Calculations on Ga2AlP3 in I-4m2 with PBEsol yield a mean atomic volume of 20 Å^3/atom.

With PBEsol, we obtain for SrLaAu2Sb2 in P-3m1 a mean atomic volume of 27 Å^3/atom.